[DFT (r2SCAN)] trigonal Co2 H3 Ni7 in P-31m, #162: net magnetic moment = 0.61 μB/atom